DFT results

With r²SCAN+rVV10, we obtain for a near-interface Ga dangling bond with three N back-bonds at SiO$_2$ on both polar faces of GaN (0.7 Å into the GaN from interface 1, the Ga face, (0001), of GaN against SiO2, total charge 0, reaction: among the atoms of Ga-H + H′2, a step that breaks Ga-O, Ga-H and H-H and forms Ga-H and H-H) (remark: one path at one site in one model; a more direct path may be much lower; not checked against measurements) a transition-state energy relative to the isolated neutral passivated site and gas-phase H$_2$ of 0.73 eV.